Crystal, Space group, Case, Functional, Remark, Result, measured
NiAgRu2, P4mm, -, DFT-PBE, -, density 10.84 g/cm³; mean distance to the nearest neighbour 2.625 Å; lattice constant a 2.723 Å; lattice constant c 7.617 Å; mean distance from the Ru site to its 12 nearest neighbours 2.689 Å, -
BaS2, I4/mmm, -, DFT-PBEsol, -, density 4.090 g/cm³; mean distance to the nearest neighbour 2.465 Å; lattice constant a 4.255 Å; lattice constant c 9.034 Å; mean distance from the S site to its first shell of neighbours 2.104 Å, "BaS2 (YbS2 type, C2/c): density 3.84 g/cm³ (single crystal, X-ray density, X-ray diffraction)"
Cu2ZrSiO6, R3, -, DFT-PBEsol, -, density 5.729 g/cm³; mean distance to the nearest neighbour 1.872 Å; lattice constant a 5.093 Å; lattice constant c 13.26 Å; mean distance from the Zr site to its 6 nearest neighbours 2.112 Å, -
Co2Ni2Mn, R-3m, -, DFT-PBEsol, -, density 9.435 g/cm³; mean distance to the nearest neighbour 2.418 Å; lattice constant a 2.434 Å; lattice constant c 29.87 Å; mean distance from the Mn site to its 12 nearest neighbours 2.420 Å, -
ScFeAl2O6, P-3m1, -, DFT-PBEsol, not the ground state, density 4.135 g/cm³; mean distance to the nearest neighbour 1.904 Å; lattice constant a 3.167 Å; lattice constant c 11.59 Å; mean distance from the Fe site to its 6 nearest neighbours 2.077 Å, -
wolframite-type scandium tantalate, P2/c, -, DFT-PBEsol, -, density 6.946 g/cm³; mean distance to the nearest neighbour 1.954 Å; lattice constant a 4.797 Å; lattice constant b 5.671 Å; lattice constant c 5.097 Å; β of the conventional cell 91.42 °, -
InGaTe2, P-6m2, -, PBE+D3(BJ), -, density 5.617 g/cm³; mean distance to the nearest neighbour 2.694 Å; lattice constant a 4.198 Å; lattice constant c 17.03 Å; mean distance from the Te site to its 3 nearest neighbours 2.774 Å, -
InB3N4, Imm2, -, PBE+D3(BJ), -, density 3.654 g/cm³; mean distance to the nearest neighbour 1.547 Å; lattice constant a 2.580 Å; lattice constant b 32.80 Å; lattice constant c 4.367 Å; mean distance from the In site to its 3 nearest neighbours 2.229 Å, -
HfVNb2N4, P2/m, -, DFT (LDA), -, density 9.703 g/cm³; mean distance to the nearest neighbour 2.135 Å; lattice constant a 5.258 Å; lattice constant b 3.050 Å; lattice constant c 5.334 Å; β of the conventional cell 109.4 °, -
VCr2Sn, Ama2, -, DFT-PBE, -, density 7.690 g/cm³; mean distance to the nearest neighbour 2.480 Å; lattice constant a 4.360 Å; lattice constant b 9.756 Å; lattice constant c 5.556 Å; mean distance from the Cr site to its first shell of neighbours 2.709 Å, -
Fe3CoB4, Pc, -, DFT-PBEsol, -, density 7.219 g/cm³; mean distance to the nearest neighbour 1.951 Å; lattice constant a 4.108 Å; lattice constant b 4.108 Å; lattice constant c 7.634 Å; β of the conventional cell 105.6 °, -
gallium phosphide, -, -, DFT (LDA), -, density 4.256 g/cm³; mean distance to the nearest neighbour 2.337 Å; lattice constant a 5.397 Å; mean distance from the P site to its 4 nearest neighbours 2.337 Å, "density 4.13 g/cm³ (theoretical density), a = 5.451 Å (cubic, 300 K)"
rock-salt strontium telluride, Fm-3m, (001) in-plane biaxial strain of -0.8%, DFT-PBEsol, -, density 5.025 g/cm³; mean distance to the nearest neighbour 3.277 Å; shortest distance from Te to its first shell of neighbours 3.277 Å; longest distance from Te to its first shell of neighbours 3.310 Å; strain normal to the (001) plane 0.201 %, "unstrained SrTe (rock-salt, Fm-3m): density 4.83 g/cm³"
InAl2P3, P3m1, -, DFT-PBE, -, density 3.204 g/cm³; mean distance to the nearest neighbour 2.408 Å; lattice constant a 3.996 Å; lattice constant c 9.807 Å; mean distance from the P site to its 4 nearest neighbours 2.450 Å, -
PbGe9, Imm2, -, DFT (r2SCAN), -, density 5.856 g/cm³; mean distance to the nearest neighbour 2.482 Å; lattice constant a 4.092 Å; lattice constant b 20.52 Å; lattice constant c 5.814 Å; mean distance from the Pb site to its 4 nearest neighbours 2.679 Å, -
Sc2BiAlO6, R3, -, DFT (LDA), -, density 6.257 g/cm³; mean distance to the nearest neighbour 1.987 Å; lattice constant a 5.303 Å; lattice constant c 13.79 Å; mean distance from the Bi site to its 6 nearest neighbours 2.367 Å, -
Na2Nb3S6Te, P-62m, -, DFT-PBEsol, -, density 4.401 g/cm³; mean distance to the nearest neighbour 2.521 Å; lattice constant a 5.748 Å; lattice constant c 8.502 Å; mean distance from the Na site to its 2 nearest neighbours 2.704 Å, -
LiPdGa2, P4/mmm, "ordered, space group P4/mmm, 67% unlike pairs", DFT (r2SCAN), -, density 7.353 g/cm³; mean distance to the nearest neighbour 2.704 Å, -
γ′-Ni3Al, Pm-3m, +0.8% uniaxial strain along [001], DFT-PBEsol, -, density 7.724 g/cm³; mean distance to the nearest neighbour 2.481 Å; shortest distance from Al to its first shell of neighbours 2.481 Å; longest distance from Al to its first shell of neighbours 2.494 Å; mean transverse strain -0.306 %, "unstrained Ni3Al (L12, Pm-3m): density 7.4 g/cm³"
cesium, Im-3m, -, DFT-PBE, -, density 1.887 g/cm³; mean distance to the nearest neighbour 5.336 Å; lattice constant a 6.162 Å; mean distance from the Cs site to its 8 nearest neighbours 5.336 Å, "density 1.87 g/cm³ (given as relative density), a = 6.079 Å (bcc)"
tungsten, -, (001) in-plane biaxial strain of -2%, DFT-PBEsol, -, density 19.86 g/cm³; mean distance to the nearest neighbour 2.714 Å; shortest distance from W to its first shell of neighbours 2.714 Å; longest distance from W to its first shell of neighbours 2.714 Å; strain normal to the (001) plane 1.772 %, "unstrained W (cubic, Im-3m): density 19.3 g/cm³"
Li2CdSiS4, I-4, -, DFT-PBE, -, density 2.759 g/cm³; mean distance to the nearest neighbour 2.279 Å; lattice constant a 5.649 Å; lattice constant c 10.66 Å; mean distance from the S site to its 4 nearest neighbours 2.411 Å, "Li2CdSiS4 (orthorhombic, Pmn21): density 2.88 g/cm³ (X-ray density)"
WMoV2O8, Cmmm, -, DFT (LDA), -, density 7.027 g/cm³; mean distance to the nearest neighbour 1.911 Å; lattice constant a 6.596 Å; lattice constant b 6.723 Å; lattice constant c 5.432 Å; mean distance from the Mo site to its 6 nearest neighbours 1.988 Å, -
cubic Rb3Bi, Fm-3m, -, DFT-PBEsol, -, density 4.364 g/cm³; mean distance to the nearest neighbour 3.860 Å; lattice constant a 8.914 Å; mean distance from the Rb site to its 8 nearest neighbours 3.860 Å, "density 4.27 g/cm³ (cubic, X-ray density), a = 8.98 Å (BiF3 type, phase stable above 503 K)"